According to DFT-PBE, hexagonal Ni₇Sn₄ (P-6m2) has a formation energy per atom of -0.17 eV/atom.
At the DFT-PBEsol level, orthorhombic ordered InP₀.₈₇₅As₀.₁₂₅ (Fmm2) shows a formation energy per atom of -0.20 eV/atom.
According to DFT-PBEsol, WMo2Si6 (C222) (remark: doubtful: it includes the strain energy of another functional's geometry) has a formation energy per atom of -0.51 eV/atom.
According to DFT (LDA), trigonal Pt₂S₆Sn (P-31m) (under biaxial strain of -1% in the (0001) plane) (remark: doubtful) has an effective mass of electrons of 0.73 m_e.
At the DFT-r2SCAN level, orthorhombic CoGe₂Ni (Pmc2₁) (under biaxial strain of -1% in the (100) plane) shows a volume per atom of 13.0 A^3/atom.
According to DFT-PBE, tetragonal ordered Ta₀.₅Nb₀.₅Se₄ (P422) has a formation energy per atom of -0.53 eV/atom.
According to DFT-r2SCAN, PtZnSeTe (P4/mmm) (-1.2% uniaxial strain along [110]) has a density of states within about 0.2 eV of the Fermi energy of 0.278 states/eV per atom, an average electron speed at the Fermi level of 11.15 10⁵ m/s, a strain energy per atom of 1.801 meV/atom and a uniaxial stress (tension positive) of -2.419 GPa.
At the DFT-r2SCAN level, antiperovskite Ca₃OPb (uniaxial strain ε = -1% along [110]) shows a calculated band gap of 0.15 eV.
At the DFT (LDA) level, hexagonal GaO₃Sc (P6₃/mmc) (under biaxial strain of -2.4% in the (11-20) plane) shows a strain energy per atom of 11.65 meV/atom and an average in-plane stress (tensile positive) of -7.146 GPa.
According to PET-MAD-S 1.6 (machine-learned potential), cubic Li₃Pb (Fm-3m) has a Hill-averaged shear modulus G_H of 16.29 GPa, a VRH Young's modulus of 40.66 GPa, a stiffness matrix element C11 of 33.88 GPa, a stiffness matrix element C12 of 23.34 GPa, a stiffness matrix element C44 of 33.08 GPa and a VRH Poisson's ratio of 0.248.
In the lab, unstrained HfO4Si (hafnon, zircon type, I41/amd) shows a density of 6.976 g/cm³ (from X-ray cell). According to DFT-PBE, orthorhombic HfO₄Si (Cmmm) (uniaxial strain ε = +1.5% along [001]) has an a of 6.324 Å, a b-axis lattice constant of 6.555 Å, a length of lattice vector c of 3.016 Å, a ρ_calc of 7.188 g/cm^3, a mean nearest-neighbour (NN) spacing of 1.864 Å and a shortest Hf–neighbor distance in the first coordination shell of 2.052 Å.
According to DFT-r2SCAN, rhombohedral CCaN₂ (R-3m) (under biaxial strain of -0.5% in the (0001) plane) has an effective mass of electrons of 0.59 m_e.